half-Heusler TiPtGe [F-43m], +2% uniaxial strain along [111], other dimensions held
functional: HSE06
computed band gap: 1.5 eV

trigonal Sr$_{2}$CaO$_{3}$ [P$\bar{3}$m1, No. 164]
functional: HSE06
computed band gap: 4.9 eV